Computed values

At the RPBE + Boltzmann transport level, CrB-type scandium monosilicide (remark: the same calculation in r2SCAN missed its lab check) shows a phonon-limited electrical resistivity along a at 373 K of 66.8 μΩ cm, a phonon-limited electrical resistivity along b at 373 K of 42.3 μΩ cm, a phonon-limited electrical resistivity along c at 373 K of 12.3 μΩ cm and a direction-averaged phonon-limited resistivity at 373 K of 25.0 μΩ cm.

At the PBEsol + Boltzmann transport level, Be2Nb3 (P4/mbm, #127) (remark: the same calculation in r2SCAN missed its lab check; the mean free path is too short for Boltzmann transport to be reliable) shows a phonon-limited electrical resistivity along a at 373 K of 62.2 μΩ cm, a phonon-limited electrical resistivity along c at 373 K of 35.9 μΩ cm and a direction-averaged phonon-limited resistivity at 373 K of 50.0 μΩ cm.

At the r2SCAN + Boltzmann transport level, D022 vanadium trialuminide (D0_22 structure) (remark: this method missed its lab check) shows a phonon-limited electrical resistivity along a at 373 K of 44.6 μΩ cm, a phonon-limited electrical resistivity along c at 373 K of 29.6 μΩ cm and a direction-averaged phonon-limited resistivity at 373 K of 38.2 μΩ cm.

At the PBEsol + Boltzmann transport level, CaP2Pd2 (I4/mmm, #139) (remark: the same calculation in r2SCAN missed its lab check) shows a phonon-limited electrical resistivity along a at 373 K of 34.5 μΩ cm, a phonon-limited electrical resistivity along c at 373 K of 13.6 μΩ cm and a direction-averaged phonon-limited resistivity at 373 K of 22.8 μΩ cm.

According to r2SCAN + SOC + Boltzmann transport, Au2Be (I4/mmm, #139) (remark: the same calculation in r2SCAN missed its lab check) has a phonon-limited electrical resistivity along a at 373 K of 12.3 μΩ cm, a phonon-limited electrical resistivity along c at 373 K of 12.7 μΩ cm and a direction-averaged phonon-limited resistivity at 373 K of 12.4 μΩ cm.

According to RPBE + Boltzmann transport, Ni2Si2Y (I4/mmm, #139) (remark: the same calculation in r2SCAN missed its lab check) has a phonon-limited electrical resistivity along a at 373 K of 28.0 μΩ cm, a phonon-limited electrical resistivity along c at 373 K of 15.3 μΩ cm and a direction-averaged phonon-limited resistivity at 373 K of 21.9 μΩ cm.

According to RPBE + Boltzmann transport, C54 titanium disilicide (Fddd, #70) (axes labelled so that c > b > a) (remark: the same calculation in r2SCAN missed its lab check) has a phonon-limited electrical resistivity along a at 373 K of 14.9 μΩ cm, a phonon-limited electrical resistivity along b at 373 K of 16.7 μΩ cm, a phonon-limited electrical resistivity along c at 373 K of 17.0 μΩ cm and a direction-averaged phonon-limited resistivity at 373 K of 16.2 μΩ cm.

According to PBEsol + Boltzmann transport, Ni2ZrAl (Fm-3m) (remark: the same calculation in r2SCAN missed its lab check; the lattice has imaginary phonons at 295 K in one or more functionals; the mean free path is too short for Boltzmann transport to be reliable) has a ρph(373 K) of 77.4 μΩ cm and a ρph(673 K) of 125 μΩ cm.

According to r2SCAN + Boltzmann transport, Rh2Si (Pnma, #62) (remark: this method missed its lab check; the mean free path is too short for Boltzmann transport to be reliable) has a phonon-limited electrical resistivity along a at 373 K of 74.8 μΩ cm, a phonon-limited electrical resistivity along b at 373 K of 80.3 μΩ cm, a phonon-limited electrical resistivity along c at 373 K of 53.0 μΩ cm and a direction-averaged phonon-limited resistivity at 373 K of 67.1 μΩ cm.

According to r2SCAN + SOC + Boltzmann transport, tetragonal diplatinum silicide (remark: the same calculation in r2SCAN missed its lab check) has a phonon-limited electrical resistivity along a at 373 K of 7.17 μΩ cm, a phonon-limited electrical resistivity along c at 373 K of 5.85 μΩ cm and a direction-averaged phonon-limited resistivity at 373 K of 6.67 μΩ cm.

At the RPBE + Boltzmann transport level, D022 Ni3V (remark: the same calculation in r2SCAN missed its lab check) shows a phonon-limited electrical resistivity along a at 373 K of 20.7 μΩ cm, a phonon-limited electrical resistivity along c at 373 K of 20.3 μΩ cm and a direction-averaged phonon-limited resistivity at 373 K of 20.6 μΩ cm.

According to PBEsol + Boltzmann transport, beta-MoB (Cmcm) (remark: the same calculation in r2SCAN missed its lab check) has a phonon-limited electrical resistivity along a at 373 K of 20.3 μΩ cm, a phonon-limited electrical resistivity along b at 373 K of 16.0 μΩ cm, a phonon-limited electrical resistivity along c at 373 K of 14.0 μΩ cm and a direction-averaged phonon-limited resistivity at 373 K of 16.4 μΩ cm.